According to r²SCAN, the recoil ejection of HF from the surface of β-Si3N4(0001) with surface densities of 6.0 nm⁻² NH2 and 6.0 nm⁻² NH, further modified by 1.3 nm⁻² of added HF (kick along the outward normal to the group HF as a whole, which has no covalent bonds to the surface and whose F lies 0.94 Å below the highest atom, 1.50 nm² cell at 0 K) has a F-H bond length within the group (before the kick) of 1.07 Å, a H-N distance at its nearest contact with the surface (before the kick) of 1.40 Å, a total Bader charge of the group (before the kick) of -0.14 e and a Bader charge of the kicked F (before the kick) of -0.81 e.